Calculated properties

formula, case, method, remark, change in specific resistance relative to the clean grain boundary [fΩ m²], AR [fΩ m²], average reflection probability R [%], Landauer conductance per unit area [×10¹⁵ S/m²]
C at the Σ11 [1-10] symmetric tilt grain boundary with (332) boundary plane in fcc Cu, "interstitial, 0.83 solute atoms per nm²", r2SCAN + Landauer transport, this method missed its lab check on pure metals' clean boundaries; may not be converged, 0.065, 0.247, 21.7, 0.8774
Ru at the Σ3 (112)[1-10] symmetric tilt grain boundary (coherent twin) in bcc Mo, "substituting for Mo, 1.37 solute atoms per nm²", r2SCAN + Landauer transport, this method missed its lab check on pure metals' clean boundaries; may not be converged, 0, 0.661, 44.2, 0.6693
H at the (11-23)[1-100] symmetric tilt grain boundary in hcp Ru, "interstitial, 3.63 solute atoms per nm²", PBEsol + Landauer transport, the same calculation in r2SCAN missed its lab check on pure metals' clean boundaries; the solute changed the boundary's structure; may not be converged, -0.050, 0.597, 50.8, 0.8510
Σ3 (112)[1-10] symmetric tilt grain boundary of CsCl-structured NiAl with substitutional Si on Al sites, 2.49 solute atoms per nm², LAK + Landauer transport, the same calculation in r2SCAN missed its lab check on pure metals' clean boundaries; may not be converged, 0.040, 0.346, 26.5, 0.7678
Co at the Σ11 [1-10] symmetric tilt grain boundary with (113) boundary plane in fcc Ir, "substituting for Ir, 2.72 solute atoms per nm²", PBEsol + Landauer transport, the same calculation in r2SCAN missed its lab check on pure metals' clean boundaries; the functionals differ widely on the added resistance; what a magnetic solute adds depends strongly on the functional; may not be converged, 0.050, 0.329, 40.3, 1.224